RPBE gives HfZr5N6 (No. 12) (compare: mixture) a GGA-RPBE atomic volume of 12.26 A^3/atom and an energy of formation E_f at the RPBE level of -1.538 eV per atom.
RPBE predicts that Cr3GaN (No. 115) (compare: elements) has a GGA-RPBE atomic volume of 12.24 A^3/atom, an energy of formation E_f at the RPBE level of -0.182 eV per atom and a maximum local magnetic moment (RPBE) of 1.81 Bohr magnetons.
Experimentally, Ca3Ti2O7 (Cmc21) has a formation enthalpy of -3950.5 kJ/mol (298 K). RPBE predicts that Ca3Ti2O7 (Cmc21) (compare: mixture) has a GGA-RPBE atomic volume of 12.68 A^3/atom and an energy of formation E_f at the RPBE level of -2.922 eV per atom.